CsCl-type CaTl in Pm-3m, +2.25% shear strain between [001] and [110] | DFT-LDA | lowest optical-branch frequency at the BZ center (negative for an imaginary mode): 132.4 cm-1
Ca2WMoO8 in No. 5 | PET-MAD-S 1.6+D3(BJ) (machine-learned potential) | lowest optical-branch frequency at the BZ center (negative for an imaginary mode): 81.30 cm-1